{"compound": "4H-SiC", "space_group": "P63mc", "system": "F on C's site next to vanadium (V, which isn't a vacancy) on Si's site, 4H polytype, charge -1, spin 3/2, on the hexagonal site of Si and the quasi-cubic site of C, about Cs symmetry, nucleus: Si with 4 C at 1.84 to 1.91 Å, 3.17 Å from the atom with the most spin, mean of 2 alike", "method": "PBEsol on HSE06 geometries", "remark": "the isotropic part lacks core polarization", "isotropic part of the ²⁹Si hyperfine tensor [MHz]": -7.25, "silicon-29 dipolar hyperfine coupling constant (A∥ − A_iso)/2 [MHz]": -0.67}
{"compound": "c-Si", "system": "gold–aluminum defect pair (Au_{Si}–Al_{Si}), charge 0, spin 1, about C3v symmetry, nucleus: Si with 4 Si at 2.35 to 2.36 Å, 7.73 Å from the atom with the most spin, mean of 6 alike", "method": "PBEsol on HSE06 geometries", "remark": "the ground state is unsure; the isotropic part lacks core polarization", "isotropic part of the ²⁹Si hyperfine tensor [MHz]": -2.69, "silicon-29 dipolar hyperfine coupling constant (A∥ − A_iso)/2 [MHz]": -1.00}